Calculated properties

Crystal & System & Method & Remark & Result \\
\hline
(NH$_{2}$ + H)/AlN(10$\bar{1}$0) (one Al-NH$_{2}$ bond per top Al, one N-H bond per top N) & surface N atom (bonded to 2 H, and to W of the adsorbate; 2.7 Å above the adsorbate-free surface's top heavy atom) beside reacted WF6 (split into F5H2NW (with NH2 from the slab, on N) and F (on Al)), coverage 1.08 per nm² & r2SCAN+rVV10 & other products may be lower & bond distance R(N–H) 1.01 angstrom; N–W bond length to the adsorbate 1.95 angstrom \\
Si(100)-(2×1):H,NH$_{2}$ with one of each on every dimer and all NH$_{2}$ along the same edge of the row & surface N atom (bonded to 2 H and Si, and to In of the adsorbate; 0.1 Å below the adsorbate-free surface's top heavy atom) beside the adsorbed product of the step N-H* + InMe3 → N-InMe2* + CH4, coverage 0.85 per nm² & r2SCAN+rVV10 & the product may have lower forms & bond distance R(N–H) 1.02 angstrom; bond distance R(N–Si) 1.81 angstrom; N–In bond length to the adsorbate 2.44 angstrom \\
amorphous SiO2 with 4.1 OH per nm² & N atom (in C2H8NSi; bonded to H, C and Si; accepting an H bond from O) of the adsorbed product of the step O-SiH2(NEt2)* → O-SiH2(NHEt)* + CH2=CH2 (earlier: SiH2(NEt2)2 binds at O-H and loses NEt2 as HNEt2), coverage 0.69 per nm² & r2SCAN+rVV10 & one small patch, and a learned potential made the glass; the surface is metastable, as it has a lower form; the product may have lower forms & bond distance R(N–H) 1.02 angstrom; bond distance R(N–C) 1.49 angstrom; bond distance R(N–Si) 1.75 angstrom; H-to-acceptor distance in the hydrogen bond received from oxygen 1.68 angstrom; height above the topmost non-hydrogen atom of the adsorbate-free surface -0.6 angstrom \\